Calculated properties

amorphous SiO2 with 4.1 OH/nm², reaction O-H* + Ru(dmpd)2 → O-Ru(dmpd)* + Hdmpd (Ru(dmpd)2 = bis(2,4-dimethylpentadienyl)ruthenium) at a full inhibitor layer of bis(dimethylamino)dimethylsilane (bound by SiMe2(NMe2)2 + H* → SiC4H12N* + C2H7N; 2.1 per nm²), less one molecule per cell,, 1.45 nm² cell, gas at 10 Pa | transition-state theory on rev-vdW-DF2//r2SCAN+rVV10 (remark: not checked against measurements; one patch of a glass that a learned potential made; the reference layer relaxed to a lower form; the slab has a lower form; with estimated vibrations) | k_B T² d ln k/dT for the reaction from the adsorbed state at 250 °C 1.34 eV | decadic logarithm of the rate coefficient in s⁻¹ for reaction out of the adsorbed state at 250 °C 0.8 | log10 of the backward rate constant (s⁻¹) at 250 °C 4.6 | E_a,des of the gaseous product at 250 °C (Arrhenius) 1.26 eV | decadic logarithm of the rate constant for release of the gaseous product from the surface in s⁻¹ at 250 °C 7.5 | log10 of the reactive sticking probability at 250 °C -12.3